DFT results

We ran DFT-PBE on As substituting for Si (site 6 of 6) in CSi3 (P3m1) (1 in 24) and found that its lattice parameter a is 3.439 Å, its cell length c is 11.72 Å, its average distance from the dopant site to its 4 nearest neighbors is 2.344 Å and its atomic volume change ΔΩ/Ω_0 is 0.678 %.
When Si incorporated on the Al sublattice (Si_Al) (4-fold site) in BaIn₂Al₂ (Imm2, #44) (10% Si doping) is calculated with DFT-PBEsol, the lattice parameter a is 4.757 Å, the b is 4.759 Å, the cell length c is 11.44 Å, the average distance from the dopant site to its 4 nearest neighbors is 2.746 Å and the atomic volume change ΔΩ/Ω_0 is -0.392 %.
We ran DFT-PBEsol on a slab model of the (0001) surface of Ba₃GaN₃ (with a thickness of about 8 Å, orientation given in the ordered crystal's own axes) and found that its lattice parameter a is 7.939 Å, its average nearest-neighbour interatomic distance is 2.233 Å and its distance between the outermost atomic planes is 5.732 Å.
When C incorporated on the N sublattice (C_N) (next to 3 Al and 1 In) in In₃GaAl₂N₆ (P3m1, #156) (1 out of 18) is calculated with DFT-PBE, the lattice parameter a is 3.370 Å, the cell length c is 16.51 Å, the average distance from the dopant site to its 4 nearest neighbors is 2.077 Å and the atomic volume change ΔΩ/Ω_0 is 0.417 %.
When Ba₂AlAs (Amm2, #38) is calculated with DFT-PBE, the lattice parameter a is 4.341 Å, the b is 5.097 Å, the cell length c is 12.38 Å, the mass per unit volume is 4.564 g/cm^3, the average nearest-neighbour interatomic distance is 3.082 Å and the shortest nearest-neighbor distance is 2.680 Å.
We ran DFT-PBEsol on ordered Ge₂.₅Si₀.₅C (P3m1, #156) and found that its lattice parameter a is 3.587 Å, its cell length c is 12.03 Å, its mass per unit volume is 5.145 g/cm^3, its average nearest-neighbour interatomic distance is 2.132 Å and its shortest nearest-neighbor distance is 1.990 Å.
We ran DFT-r2SCAN on Nb incorporated on the Zr sublattice (Nb_Zr) in HfZr₂AlC₄ (Pmmm, #47) (12.5% Nb doping) and found that its lattice parameter a is 3.255 Å, its b is 4.598 Å, its cell length c is 6.481 Å, its average distance from the dopant site to its 6 nearest neighbors is 2.247 Å and its atomic volume change ΔΩ/Ω_0 is -1.290 %.
When Ga incorporated on the Si sublattice (Ga_Si) in ScZnSi (P6̄m2, #187) (1 out of 12) is calculated with DFT-PBE, the lattice parameter a is 4.195 Å, the cell length c is 3.272 Å, the average distance from the dopant site to its 3 nearest neighbors is 2.439 Å and the atomic volume change ΔΩ/Ω_0 is 0.649 %.
We ran DFT-PBEsol on ordered Ge₀.₂Si₀.₈ (R3m, #160) and found that its lattice parameter a is 3.881 Å and its cell length c is 47.47 Å.
We ran DFT-PBEsol on ordered Si₀.₅Ge₀.₅ (Cm, #8) and found that its lattice parameter a is 13.03 Å, its b is 3.931 Å and its cell length c is 5.554 Å.
We ran DFT-PBEsol on IGZO (R3m, #160) and found that its lattice parameter a is 3.312 Å and its cell length c is 25.74 Å.
When Zr incorporated on the Ta sublattice (Zr_Ta) (3-fold site) in Ta₃AlC₂ MAX phase (5.56% Zr doping) is calculated with DFT-r2SCAN, the lattice parameter a is 3.105 Å, the cell length c is 19.20 Å, the average distance from the dopant site to its 3 nearest neighbors is 2.270 Å and the atomic volume change ΔΩ/Ω_0 is 0.902 %.
We ran DFT-PBE on Ta incorporated on the W sublattice (Ta_W) in TiWCN (P3m1, #156) (25% Ta doping) and found that its lattice parameter a is 2.935 Å, its cell length c is 5.605 Å, its average distance from the dopant site to its 6 nearest neighbors is 2.205 Å and its atomic volume change ΔΩ/Ω_0 is 1.149 %.
When Sb incorporated on the Te sublattice (Sb_Te) (site 1 of 2) in Mo₂SSeTe₂ (P3m1, #156) (1 out of 8) is calculated with PBE+D3(BJ), the lattice parameter a is 3.363 Å, the cell length c is 12.81 Å, the average distance from the dopant site to its 3 nearest neighbors is 2.779 Å and the atomic volume change ΔΩ/Ω_0 is -0.577 %.
We ran DFT-PBE on a slab model of the (0001) surface of lanthanum (around 9 Å in thickness) and found that its lattice parameter a is 3.771 Å, its average nearest-neighbour interatomic distance is 3.645 Å and its distance between the outermost atomic planes is 5.846 Å.
When Te incorporated on the Cl sublattice (Te_Cl) in wurtzite lithium chloride (1 out of 24) is calculated with DFT-PBE, the lattice parameter a is 3.949 Å, the cell length c is 6.375 Å, the average distance from the dopant site to its 4 nearest neighbors is 2.769 Å and the atomic volume change ΔΩ/Ω_0 is 2.211 %.
We ran DFT-PBEsol on YScIn₂N₄ (R3̄m, #166) and found that its lattice parameter a is 3.331 Å, its cell length c is 31.55 Å, its mass per unit volume is 6.896 g/cm^3, its average nearest-neighbour interatomic distance is 2.318 Å and its shortest nearest-neighbor distance is 2.272 Å.
We ran DFT-PBE on La incorporated on the Zr sublattice (La_Zr) (site 1 of 2) in Zr₂TiGeO₈ (Pmmm, #47) (25% La doping) and found that its lattice parameter a is 3.184 Å, its b is 6.705 Å, its cell length c is 6.911 Å, its average distance from the dopant site to its 6 nearest neighbors is 2.329 Å and its atomic volume change ΔΩ/Ω_0 is 5.261 %.
When Ta2Si (I4/mcm) is measured, a = 6.157, c = 5.039 Å (Al2Cu type, tetragonal). When Ta2Si (I4/mcm) is calculated with DFT-PBE, the lattice parameter a is 6.193 Å and the cell length c is 5.085 Å.
When Au incorporated on the Zn sublattice (Au_Zn) in ordered Cd₀.₇₅Zn₀.₂₅Te (P4̄3m, #215) (1 out of 4) is calculated with DFT-r2SCAN, the lattice parameter a is 6.449 Å, the average distance from the dopant site to its 4 nearest neighbors is 2.733 Å and the atomic volume change ΔΩ/Ω_0 is 0.225 %.
We ran DFT-PBE on NiCoAl (F4̄3m, #216) and found that its lattice parameter a is 5.488 Å, its mass per unit volume is 5.812 g/cm^3, its average nearest-neighbour interatomic distance is 2.376 Å and its shortest nearest-neighbor distance is 2.376 Å.
Experimentally, Cu (Fm-3m) has a = 3.615 Å (polycrystal, electropolished, commercial-purity copper M1, X-ray diffraction) and a density of 8.96 g/cm³ (at STP). We ran DFT-PBE on copper and found that its lattice parameter a is 3.643 Å, its mass per unit volume is 8.728 g/cm^3, its average nearest-neighbour interatomic distance is 2.576 Å and its shortest nearest-neighbor distance is 2.576 Å.
We ran DFT-PBEsol on Al incorporated on the Zn sublattice (Al_Zn) in ordered Mg₀.₅Zn₀.₅O (Amm2, #38) (25% Al doping, -0.5% biaxial strain in the (101̄0) plane) and found that its lattice parameter a is 4.260 Å, its b is 3.458 Å, its cell length c is 6.065 Å, its average distance from the dopant site to its 5 nearest neighbors is 1.893 Å and its atomic volume change ΔΩ/Ω_0 is 0.151 %.
When Al incorporated on the Pb sublattice (Al_Pb) in CaPbTi₂O₆ (P4mm, #99) (1 out of 4) is calculated with DFT-PBE, the lattice parameter a is 3.799 Å, the cell length c is 9.373 Å, the average distance from the dopant site to its 8 nearest neighbors is 2.359 Å and the atomic volume change ΔΩ/Ω_0 is 1.222 %.